| Formula | Space group | Case | Theory | Remark | Result |
|---|---|---|---|---|---|
| anatase TiO2 | I41/amd | Cu on Ti's site, charge 0, spin 3/2, about C2v symmetry, nucleus: Ti with 6 O at 1.88 to 1.98 Å, 3.75 Å from the atom with the most spin, mean of 2 alike | PBEsol on HSE06 geometries | not checked against measurements; a lower, rearranged state exists | C_Q(⁴⁷Ti) -7.46 MHz |
| tetragonal SrTiO3 | I4/mcm | missing Ti atom, charge -3, spin 1/2, about C1 symmetry, nucleus: Ti with 6 O at 1.86 to 2.06 Å, 1.94 Å from the atom with the most spin | r²SCAN on HSE06 geometries | this charge is never the stable one; some of the distortion may be the host's own | C_Q(⁴⁷Ti) 27.4 MHz; atomic spin population (Voronoi partitioning) -0.033 electrons |